| crystal | symmetry | case | method | remark | result |
|---|---|---|---|---|---|
| NpRh2Ge2 | I4/mmm | +1.5% biaxial strain in the (110) plane, other dimensions held | AM05 | - | density of electronic states g(E) within roughly 0.2 eV on either side of the Fermi level 2.152 states/eV per atom; spin polarisation near the Fermi level 79.28 %; max. atomic spin moment ms 3.771 Bohr magnetons |
| ZrTaMo6 | Amm2 | - | PBEsol | doubtful | density of electronic states g(E) within roughly 0.2 eV on either side of the Fermi level 0.503 states/eV per atom |
| Co2AgCu2In | P-6m2 | - | r²SCAN | - | density of electronic states g(E) within roughly 0.2 eV on either side of the Fermi level 1.102 states/eV per atom; spin polarisation near the Fermi level -65.71 %; max. atomic spin moment ms 1.801 Bohr magnetons |
| In2B2N3As | P3m1 | - | HSE06 | - | density of electronic states g(E) within roughly 0.2 eV on either side of the Fermi level 0.175 states/eV per atom |
| Cr7Ge | Pm-3 | +1% biaxial strain in the (111) plane | r²SCAN | - | density of electronic states g(E) within roughly 0.2 eV on either side of the Fermi level 0.765 states/eV per atom; E_strained − E_unstrained 2.543 meV atom⁻¹; average in-plane normal stress (+ tensile, − compressive) 3.497 GPa |
| NbMoSi3C5 | P3m1 | - | r²SCAN | - | density of electronic states g(E) within roughly 0.2 eV on either side of the Fermi level 0.341 states/eV per atom |
| RbMnTe2 | I-4m2 | - | PBEsol | - | density of electronic states g(E) within roughly 0.2 eV on either side of the Fermi level 0.413 states/eV per atom; mean magnitude of the group velocity on the Fermi surface 3.917 10⁵ m/s; spin polarisation near the Fermi level 99.96 %; max. atomic spin moment ms 3.754 Bohr magnetons; magnetocrystalline anisotropy energy (MAE, easy axis positive) 0.196 meV atom⁻¹; MAE per unit volume (positive for easy-axis anisotropy) 0.951 MJ/m³ |
| PtCoO2 delafossite | - | - | rSCAN | - | density of electronic states g(E) within roughly 0.2 eV on either side of the Fermi level 0.128 states/eV per atom |
| C11b NbSi2 | I4/mmm | +2.25% shear strain between [100] and [001] | MGGAC | - | density of electronic states g(E) within roughly 0.2 eV on either side of the Fermi level 0.279 states/eV per atom; mean magnitude of the group velocity on the Fermi surface 7.497 10⁵ m/s |
| Hf5Ru3 | P4/mmm | - | TPSS | - | density of electronic states g(E) within roughly 0.2 eV on either side of the Fermi level 0.693 states/eV per atom |
| Ni2CdZnSe4 | I-42m | - | r²SCAN | - | density of electronic states g(E) within roughly 0.2 eV on either side of the Fermi level 0.763 states/eV per atom |
| Sn3S2Te4 | P3m1 | +1.5% uniaxial strain along [11-20] | mBEEF | - | density of electronic states g(E) within roughly 0.2 eV on either side of the Fermi level 0.287 states/eV per atom |
| Hf2ZrSe4Te2 | P-3m1 | +1.5% biaxial strain in the (0001) plane, other dimensions held | LDA | - | density of electronic states g(E) within roughly 0.2 eV on either side of the Fermi level 0.160 states/eV per atom |
| NpFe2Si2 | I4/mmm | +1.5% biaxial strain in the (001) plane | LDA (VWN) | - | density of electronic states g(E) within roughly 0.2 eV on either side of the Fermi level 2.312 states/eV per atom; spin polarisation near the Fermi level 73.22 %; max. atomic spin moment ms 3.042 Bohr magnetons |
| TiW7 | P4/mmm | - | BEEF-vdW | - | density of electronic states g(E) within roughly 0.2 eV on either side of the Fermi level 0.396 states/eV per atom |
| FeCoNi2 | I4/mmm | - | PBEsol+SOC | - | density of electronic states g(E) within roughly 0.2 eV on either side of the Fermi level 0.691 states/eV per atom; max. atomic spin moment ms 2.698 Bohr magnetons; largest magnitude of the atomic orbital moment μL 0.076 Bohr magnetons |